DFT results

Cs1 Ga1 O2 in P$\bar{6}$2c by r²SCAN (remark: without LO-TO splitting) => top zone-centre optical mode 845 cm^-1
Se4 Si1 Ti1 in Cmcm by r2SCAN+rVV10 => cell volume per atom 22.8 Å³/atom